DFT results

Task: estimate the LDA result for a sheet of ZrSnS4 (P2/m) (1 layer).
Answer: conduction band minimum below the vacuum level 6.5 eV